The nearest metal to an H on metal at an O vacancy holding two H (charge +2) in a-Ga-Zn-O (cation ratio Ga:Zn = 5:1) was studied in HSE06 on r2SCAN geometries (remark: such values missed their lab check; a learned potential made the glass), where its ⁷¹Ga nuclear quadrupole coupling constant C_Q (mean absolute value, 8 sites with Ga in that position) equals 20.6 MHz, its minimum absolute ⁷¹Ga quadrupolar coupling constant C_Q among 8 sites where that atom is Ga equals 13.9 MHz, its ⁷¹Ga QCC magnitude (C_Q), max. of 8 sites where the metal is Ga equals 34.5 MHz and its 1σ variability of the ⁷¹Ga QCC magnitude (C_Q) among 8 Ga sites equals 7.4 MHz.

The metal atom (of those within 4 Å) whose 1s level changes most at interstitial H (charge +1) in non-crystalline In–Ga–Zn oxide with [In]:[Ga]:[Zn] = 1:1:2 was studied in HSE06 on r2SCAN geometries (remark: such values missed their lab check; a learned potential made the glass; some sites include a lasting rearrangement of the glass), where its ⁷¹Ga QCC magnitude (C_Q), max. of 11 sites where the metal is Ga equals 28.9 MHz and its 1σ variability of the ⁷¹Ga QCC magnitude (C_Q) among 11 Ga sites equals 6.4 MHz.

The nearest metal to an H on metal at an O vacancy holding two H (charge +2) in non-crystalline In–Ga–Zn oxide with [In]:[Ga]:[Zn] = 1:3:2 was studied in r²SCAN (remark: such values missed their lab check; a learned potential made the glass; some sites include a lasting rearrangement of the glass), where its ⁷¹Ga nuclear quadrupole coupling constant C_Q (mean absolute value, 7 sites with Ga in that position) equals 15.2 MHz, its minimum absolute ⁷¹Ga quadrupolar coupling constant C_Q among 7 sites where that atom is Ga equals 7.3 MHz, its ⁷¹Ga QCC magnitude (C_Q), max. of 7 sites where the metal is Ga equals 26.7 MHz and its 1σ variability of the ⁷¹Ga QCC magnitude (C_Q) among 7 Ga sites equals 6.4 MHz.